Computed values

O at the F position (4-fold site) in Rb$_{2}$KMnF$_{6}$ (I4/m) (site fraction 1/18) was studied in r2SCAN meta-GGA, where its ΔE$_{sub}$ equals 2.21 eV.

Within PET-MAD-S 1.6 (machine-learned potential), a neutral N interstitial in Hf2AlN MAX phase (P63/mmc) (32-atom cell, from the pure elements) is found to have an energy of formation of -1.02 eV.

Within HSE06 hybrid DFT, Mg$_{4}$La$_{2}$PtPd (Amm2) (remark: doubtful: it includes the strain energy of another functional's geometry) is found to have an E$_{form}$ of -0.71 eV per atom.

Mg$_{6}$VFeO$_{8}$ (P4/mmm) was studied in BLYP, where its mean density of states in a window of roughly ±0.4 eV centred on E$_{F}$ equals 0.306 states/eV per atom, its near-E$_{F}$ spin polarization equals -14.27 % and its largest on-site spin moment equals 3.331 μB.

A neutral F-site vacancy (site 2 of 3) in AgCu$_{4}$F$_{8}$ (C2/m) (26-atom supercell) was studied in r2SCAN meta-GGA, where its mean density of states in a window of roughly ±0.4 eV centred on E$_{F}$ equals 0.337 states/eV per atom, its near-E$_{F}$ spin polarization equals -99.91 %, its net magnetic moment of the simulation cell (spin only) equals 5 μB and its largest on-site spin moment equals 0.642 μB.

Within BEEF-vdW, the (11$\bar{2}$0) face of Ti$_{2}$CAs (R$\bar{3}$m) (d$_{slab}$ = 6.3 Å) is found to have a mean density of states in a window of roughly ±0.2 eV centred on E$_{F}$ of 0.519 states/eV per atom.

Sb substituting for Se (site 4 of 7) in Hf3Ta2S3Se7 (P3m1) (1 in 21) was studied in TASK, where its mean density of states in a window of roughly ±0.4 eV centred on E$_{F}$ equals 0.320 states/eV per atom.

Within HSE12s, a neutral Si-site vacancy (site 1 of 3) in La$_{2}$RuNi$_{3}$Si$_{4}$ (P$\bar{4}$m2) (30-atom supercell) is found to have a mean density of states in a window of roughly ±0.4 eV centred on E$_{F}$ of 0.370 states/eV per atom.

Within r2SCAN meta-GGA, an atomically thin sheet of 3R-Lu$_{2}$CCl$_{2}$ (2 layers thick) is found to have an electron band mass of 0.34 m₀.

Pd at the Au position (site 1 of 3) in La$_{2}$Au$_{4}$Al$_{3}$Si (P$\bar{4}$m2) (site fraction 1/16) was studied in WC, where its mean density of states in a window of roughly ±0.4 eV centred on E$_{F}$ equals 0.518 states/eV per atom.

Within HSE06 hybrid DFT, the (100) face of Mg$_{2}$CdZn$_{2}$Te$_{5}$ (I$\bar{4}$m2) (d$_{slab}$ = 6.7 Å) is found to have an electron affinity χ of 3.31 eV.

Within MACE-MPA-0 (machine-learned potential), neutral Mo on the Ti site (next to 11 Mo and 3 Ti) in Ti$_{3}$Mo$_{13}$ (Amm2) (32-atom supercell, Ti-rich conditions) is found to have an energy of formation of 0.33 eV.

Within WC, delta3-molybdenum mononitride is found to have a mean density of states in a window of roughly ±0.4 eV centred on E$_{F}$ of 0.390 states/eV per atom.

The (100) face of Mg$_{2}$Cd$_{3}$Se$_{2}$Te$_{3}$ (Imm2) (d$_{slab}$ = 6.7 Å) was studied in DFT-LDA (remark: doubtful: the cells may differ in a second way, such as a distortion that only some of them made, so their differences needn't come from the stated change), where its E$_{vac}$ − E$_{VBM}$ equals 5.50 eV.

V$_{3}$Mo$_{2}$Rh (P4/mmm) was studied in r2SCAN meta-GGA, where its a-axis length equals 3.045 angstrom and its c-axis length equals 9.113 angstrom.

The (010) face of Ti$_{2}$VSi$_{3}$ (Amm2) (d$_{slab}$ = 5.6 Å) was studied in r2SCAN meta-GGA (remark: doubtful: it includes the strain energy of another functional's geometry), where its surface formation energy equals 2.18 J/m².